Calculated properties

Hg4BeSe2Te3 in Imm2 by r2SCAN → heat of formation -0.2 eV/atom
tetragonal ZnPbBi2 in I-42d by r2SCAN → heat of formation 0.1 eV/atom
tetragonal ZrPtPd2 in P4/mmm by r2SCAN+rVV10 → heat of formation -1.0 eV/atom
hexagonal SrPdAg4 in P-6m2 by r2SCAN+SOC → heat of formation -0.3 eV/atom